First-principles data

## Ti3ScC3 (Pm-3m, #221)
r2SCAN meta-GGA results
density: 4.39 g/cm³
cohesive energy: 6.44 eV/atom
states at Fermi level: 0.59 per eV per atom